DFT results

- SnSiGe2 (space group #26): HSE06 calculated band gap 0.40 eV
- Hf2MnIr2NiAl2 (space group #115): HSE06 calculated band gap 0.00 eV
- BaSr2Ca4(11-20) surface (space group #156), 8.0 Å film: AM05 calculated band gap 0.00 eV
- ScTaO4 (space group #10): LDA calculated band gap 3.43 eV